Computed values

compound; symmetry; system; functional; remark; site energy at 0.0 Å from the fault center with 3 C and 3 Si neighbors [eV]
CSi; No. 186; interstitial sodium at the (0001) quadruple Shockley stacking fault, (4,4) in Zhdanov notation,, 4H polytype, Zhdanov notation read toward the Si face, charge state +1, relative to its most stable bulk site on the lower-energy side of the polar fault; PBEsol on rescaled r2SCAN geometries (VASP); "not checked against measurements; uncertain by about 0.01 eV from the potential step across the fault"; 0.125